[r²SCAN] Y₅ScAl₃ intermetallic in No. 189: magnetization = 0.13 T, DOS spin polarization at EF = 48 %